Q: What does r²SCAN+U give for orthorhombic MgCrW2O8 (Cmmm, #65)?
A: The E_f is -2.4 eV per atom.

Q: What does r2SCAN give for tetragonal Nb3SbH (P42/mmc, #131)?
A: The volume is 15 Å³ per atom.

Q: What does HSE06 give for schafarzikite-type CoSb2O4?
A: The calculated band gap is 2.8 eV.

Task: estimate the r²SCAN+rVV10 result for a (11-2)-oriented monoclinic C6H2O2N4Se9S2 surface (C2, #5).
Answer: surface formation energy 0.1 J/m2